hybrid DFT (HSE06) gives interstitial H near the interface of amorphous HfO2 on amorphous InGaZn4O7 (3.4 Å into the amorphous InGaZn4O7 from interface 1, bonded to 1 O at charge +1, bonded to 2 Zn at charge -1) (remark: one site in one model; one charge is only metastable; a charge may be bound only by the small cell; this method missed its lab check) an E_t − E_v (+1/0), a-InGaZn4O7 of 5.43 eV, an energy from the +1/0 transition level up to the amorphous InGaZn4O7 CBM of -2.96 eV, an E_t − E_v (+1/0), a-HfO2 of 5.13 eV and an energy from the +1/0 transition level up to the amorphous HfO2 CBM of 0.43 eV.
HISS predicts that an O vacancy with added N near the interface of amorphous Al2O3 on amorphous InGaZn4O7 (0.1 Å into the amorphous Al2O3 from interface 1) (remark: one site in one model; a metastable level in HSE06; the same calculation in HSE06 missed its lab check) has an E_t − E_v (+1/0), a-InGaZn4O7 of 2.10 eV and an E_t − E_v (0/-1), a-InGaZn4O7 of 2.03 eV.